Computed values

NaNCO (R3m), +1% biaxial strain in the (0001) plane by GGA-PBEsol → average electron effective mass 0.65 m_e
PtS (P42/mmc), -0.75% uniaxial strain along [001] by GGA-PBE → average electron effective mass 1.03 m_e
GeC (R-3m), +1.2% uniaxial strain along [0001] by RPBE → average electron effective mass 0.31 m_e
cubic Li8TeO3 (Pm-3m, No. 221) by GGA-PBEsol → average electron effective mass 0.54 m_e
cubic ZnIn2S4, lattice fixed to that of CdIn2S4 by DFT-LDA → average electron effective mass 0.08 m_e
orthorhombic In2AlAs3 (Imm2, No. 44), lattice fixed to that of In2AlP3 by GGA-PBEsol → average electron effective mass 0.07 m_e
tetragonal AlB2N2P (I-4m2, No. 119) by GGA-PBEsol → average electron effective mass 0.33 m_e
trigonal ScInAlN3 (P3m1, No. 156) by LDA (VWN) → average electron effective mass 0.52 m_e
rhombohedral NaN3, at 2.5 GPa by r2SCAN meta-GGA → average electron effective mass 1.41 m_e
MgAl2O4 spinel (Fd-3m, No. 227) by r2SCAN meta-GGA → average electron effective mass 0.39 m_e
trigonal ordered Ge0.25Si0.75 (P3m1, No. 156) by GFN1-xTB (tight binding) → average electron effective mass 0.30 m_e
tetragonal CdPbS2 (P-4m2, No. 115) by GGA-PBEsol → average electron effective mass 0.35 m_e